According to PBE, Zn6S5Te (P3m1) has a V/N of 21.7 Å3/atom.